First-principles data

Calculations on B2SiTa3 (No. 164) (on the lattice of Ta3C2Si) with LDA yield an average nearest-neighbor distance of 2.273 Å and a B-site bond length averaged over the 6 nearest neighbours of 2.208 Å.
Calculations on MoS3SeTa (No. 156) (+2% uniaxial strain along [1-100], other dimensions held) with rev-vdW-DF2 yield an average nearest-neighbor distance of 2.469 Å, a minimum distance from Ta to its nearest neighbors of 2.454 Å and a longest Ta–X distance (X = first-shell neighbor) of 2.601 Å.
Calculations on HfN8Si5 (No. 82) (+1.6% uniaxial strain along [001], other dimensions held) with PBEsol yield an average nearest-neighbor distance of 1.766 Å, a minimum distance from N to its nearest neighbors of 1.718 Å and a longest N–X distance (X = first-shell neighbor) of 1.819 Å.
Calculations on GeIrPd (No. 129) (on the lattice of PdNiGe) with PBE yield an average nearest-neighbor distance of 2.368 Å and an Ir-site bond length averaged over the 12 nearest neighbours of 2.660 Å.
With PBEsol, we obtain for ordered Hf0.5Zr0.5N (No. 123) (+2.4% biaxial strain in the (001) plane, other dimensions held) an average nearest-neighbor distance of 2.261 Å, a minimum distance from N to its nearest neighbors of 2.261 Å and a longest N–X distance (X = first-shell neighbor) of 2.318 Å.
Calculations on ordered In0.5Al0.5Sb (No. 156) (+2.4% biaxial strain in the (0001) plane, other dimensions held) with PBE yield an average nearest-neighbor distance of 2.780 Å, a minimum distance from Al to its nearest neighbors of 2.725 Å and a longest Al–X distance (X = first-shell neighbor) of 2.802 Å.
Calculations on antimony sulfoiodide (No. 62) (+3% shear strain between [010] and [100]) with PBE+D3(BJ) yield an average nearest-neighbor distance of 2.704 Å, a minimum distance from I to its nearest neighbors of 3.105 Å and a longest I–X distance (X = first-shell neighbor) of 3.136 Å.
With PBEsol, we obtain for TiMo3Ge8 (Pm) (-3% uniaxial strain along [100], other dimensions held) an average nearest-neighbor distance of 2.562 Å, a minimum distance from Mo to its nearest neighbors of 2.542 Å and a longest Mo–X distance (X = first-shell neighbor) of 2.881 Å.
Calculations on wurtzite aluminum nitride (on the lattice of GaN) with PBEsol yield an average nearest-neighbor distance of 1.941 Å and an Al-site bond length averaged over the 4 nearest neighbours of 1.947 Å.
Calculations on MgTe4Y2 (No. 187) (+2% biaxial strain in the (0001) plane, other dimensions held) with PBE yield an average nearest-neighbor distance of 2.895 Å, a minimum distance from Mg to its nearest neighbors of 2.890 Å and a longest Mg–X distance (X = first-shell neighbor) of 3.075 Å.
With PBEsol, we obtain for orthorhombic PtSi (Pnma) (-4.5% biaxial strain in the (001) plane, other dimensions held) an average nearest-neighbor distance of 2.384 Å, a minimum distance from Si to its nearest neighbors of 2.384 Å and a longest Si–X distance (X = first-shell neighbor) of 2.681 Å.
With PBEsol, we obtain for LiO6RbTa2 (No. 146) (on the lattice of KLiTa2O6) an average nearest-neighbor distance of 2.021 Å and a Rb-site bond length averaged over the 12 nearest neighbours of 2.801 Å.